Calculations on Ag1 Al1 In1 Se4 [I-4, No. 82] with r2SCAN+rVV10 yield an electric field gradient (EFG) V_zz at aluminum nuclei of 0.67 ×10²¹ V/m², an Al quadrupolar asymmetry parameter η_Q of 0.00, a magnitude of the Al quadrupole coupling constant of 2.38 MHz, a highest Al NQR frequency of 0.713 MHz, an electric field gradient (EFG) V_zz at selenium nuclei of 11.3 ×10²¹ V/m² and a Se quadrupolar asymmetry parameter η_Q of 0.73.

With DFT (r2SCAN), we obtain for Ca1 Rh4 Sn2 Y1 [P-6m2, No. 187] a reflectance dip wavelength of 540 nm and a reflectivity at the bottom of the spectral dip of 51 %.

With DFT (r2SCAN), we obtain for Al2 Au1 Pd8 [Immm, No. 71] a maximum ρλ over the transport axes of 17.4 ×10⁻¹⁶ Ω m².

Calculations on O7 Ta1 Y3 [P-1, No. 2] with DFT (r2SCAN) yield an elastic stiffness constant C24 of 3.5 GPa, an elastic stiffness constant C25 of -0.8 GPa, an elastic stiffness constant C26 of 22.0 GPa, an elastic stiffness constant C34 of 23.6 GPa, an elastic stiffness constant C35 of -15.8 GPa and an elastic stiffness constant C36 of 11.5 GPa.

Calculations on Ba2 Ge1 S2 Se2 [P21/m, No. 11] with r2SCAN+rVV10 yield a shear modulus μ of 13.8 GPa, a Young's modulus E of 36.2 GPa, a Poisson's ratio (μ) of 0.31, a density ρ of 4.69 g/cm^3, a bulk modulus B of 29.4 GPa and a universal anisotropy factor A_U of 3.8.

With r2SCAN+rVV10, we obtain for Ag1 Ba4 I5 [Immm, No. 71] a number of electrons in occupied 4d states per Ag atom of 9.9, a band center ε_4d − E_F of occupied Ag states of -5.06 eV, a number of electrons in occupied 5p states per Ba atom of 6.0, a band center ε_5p − E_F of occupied Ba states of -15.17 eV, a number of electrons in occupied 5p states per I atom of 5.7 and a band center ε_5p − E_F of occupied I states of -4.65 eV.

With DFT (r2SCAN), we obtain for La1 O5 Os1 [C2/c, No. 15] a calculated minimum vertical gap between the valence and conduction bands of 0.68 eV and a calculated E_g^SOC of 0.48 eV.

With DFT (r2SCAN), we obtain for SrHCl3 [P21/c] an average volume per atom of 24 Å³ per atom.